[r2SCAN] ordered Ga0.2Al0.8As0.4Sb0.6 [R3m, #160]: ΔEf = -0.37 eV/atom
[r2SCAN] Sn3GeSi9C [Cm, #8]: average distance between Ge and its 4 nearest neighbours = 2.540 Å, average distance between Sn and its 4 nearest neighbours = 2.572 Å
[HSE06] ZnGa2Se3Te [C2, #5]: electron band mass = 0.18 m_e
[r²SCANh] thortveitite-type Ca2As2O7 [C2/m, #12], substitutional S impurity at the O site (site 1 of 3), 1/21 substitution (remark: doubtful: the cell's symmetry or starting geometry may have kept it from a lower structure): theoretical largest Eg near the Fermi energy = 3.597 eV, theoretical highest occupied to lowest unoccupied eigenvalue gap = 3.597 eV
[r2SCAN] MgVO3 [Cmcm, #63], substitutional In impurity at the vanadium site, 1/6 substitution: total spin moment ms of the cell = 4 Bohr magnetons, maximum atom-resolved spin moment = 0.758 Bohr magnetons
[HISS] Mg5P8 [C2/m, #12], substitutional Be impurity at the Mg site (site 3 of 3), 1/20 substitution: theoretical largest Eg near the Fermi energy = 1.579 eV, theoretical highest occupied to lowest unoccupied eigenvalue gap = 1.579 eV
[TM] CuBi4Te7 [P-3m1, #164], substitutional Ge impurity at the Bi site (site 2 of 2), 1/12 substitution: N(E) within ~0.4 eV of EF = 0.522 states/eV per atom
[vdW-DF2] Rb2Co2NiS4 [Fmmm, #69] (remark: doubtful: the gap is so narrow that the bands may be inverted): direction-averaged hole mass mh (harmonic mean) = 5.628 m_e
[r2SCAN] Ti2VSi6 [C222, #21]: a-axis lattice constant = 4.636 Å, lattice parameter b = 8.078 Å, c = 6.468 Å, ρ_calc = 4.321 g/cm3, nearest-neighbor distance averaged over all atoms = 2.518 Å, minimum interatomic distance = 2.507 Å
[PBEsol] Fe3Pt2Ni3 [Pmmm, #47], neutral Fe vacancy (site 1 of 3), 32-atom supercell, elemental reference states: energy of formation = 1.64 eV
[r2SCAN] MgZrPd2, (110) thin film, approximately 9 Å thick, with Zn on the outermost Mg sites: WF = 4.08 eV
[HSE03] PtAu5Cu6 [Immm, #71]: N(E) within ~0.4 eV of EF = 0.204 states/eV per atom
[r2SCAN] Fe4Pt2Pd3 [C2/m], (001) surface, 15.3 Å film: E_surf = 1.92 J m⁻²
[LDA] (10-10) MgYAu2 surface [P63/mmc, #194], t_film = 8.0 Å: WF = 3.64 eV
[PBEsol] CsAgO [I4/mmm, #139], neutral interstitial Cu, supercell of 36 atoms: total spin moment ms of the cell = 1 Bohr magnetons, maximum atom-resolved spin moment = 0.181 Bohr magnetons
[vdW-DF-C09] (010) Ta2W4Mo surface [Cm, #8], t_film = 6.7 Å: N(E) within ~0.2 eV of EF = 1.003 states/eV per atom
[r2SCAN] ordered MgHf0.5Ti0.5O3 [R3, #146] (remark: doubtful): electron band mass = 5.18 m_e
[PBEsol] orthorhombic FeSi2: theoretical largest Eg near the Fermi energy = 0.708 eV, theoretical highest occupied to lowest unoccupied eigenvalue gap = 0.708 eV; vs lab value: band gap 0.87 eV (β, orthorhombic, 298 K, direct)
[HSE06] Nb3MnS6 [P6322, #182]: maximum atom-resolved spin moment = 4.407 Bohr magnetons
[LDA] Ge3Bi2S6 [R3m], neutral S vacancy (site 1 of 6), 33-atom cell, from the pure elements (remark: doubtful: it includes the strain energy of another functional's geometry): energy of formation = 2.35 eV
[HSE06] (10-10) La4Au2Ag3 surface [P-3m1, #164], t_film = 8.8 Å: N(E) within ~0.2 eV of EF = 0.664 states/eV per atom
[PBEsol] Nb7ReRh8 [Fmmm, #69], near configuration (remark: doubtful): energy change ΔE on forming the pair from isolated defects = 0.350 eV
[PBEsol] IrNiO4, (001) thin film, ca. 10 Å thick, in the ordered crystal's own setting, outermost O sites occupied by S: nearest-neighbor distance averaged over all atoms = 1.915 Å, z_max − z_min of the atomic positions = 10.16 Å, nearest-neighbor distance between a substituted site and the rest of the film = 2.127 Å
[MS2] InB3P4 [P-4m2, #115], substitutional Se impurity at the P site (next to 4 B), 25% Se-doped: N(E) within ~0.4 eV of EF = 0.309 states/eV per atom
[HSE06] Lu3NiGa2Ge3 [P-62m]: theoretical energy band gap = 0.00 eV
[optB86b-vdW] IrCu3 [P63/mmc]: N(E) within ~0.2 eV of EF = 0.936 states/eV per atom
[LDA] PdSe6I2 [P-1, #2]: direction-averaged hole mass mh (harmonic mean) = 1.051 m_e
[MACE-MPA-0 (machine-learned potential)] IrAgCu2Al4 [P3m1, #156], neutral interstitial O, 32-atom supercell, elemental reference states: energy of formation = -2.90 eV
[PBEsol+DMFT] HfTaNb [P3m1, #156]: maximum long-time d-shell magnetic moment in the paramagnetic phase = 0.145 Bohr magnetons, max. instantaneous d moment = 1.744 Bohr magnetons, QP mass enhancement = 1.051
[r2SCAN] post-perovskite MgGeO3 [Cmcm, #63], substitutional Au impurity at the Ge site, 1/6 substitution: total spin moment ms of the cell = 1 Bohr magnetons, maximum atom-resolved spin moment = 0.392 Bohr magnetons
[PBEsol] W6Ag [R-3, #148]: N(E) within ~0.2 eV of EF = 0.582 states/eV per atom, Hill-averaged shear modulus GH = 112.5 GPa, Young's modulus (Voigt–Reuss–Hill average) = 298.9 GPa, second-order elastic constant C11 = 455.6 GPa, second-order elastic constant C12 = 214.2 GPa, second-order elastic constant C13 = 192.9 GPa
[PBEsol] Sr3Ag3Zn8 [C2/m]: N(E) within ~0.4 eV of EF = 0.462 states/eV per atom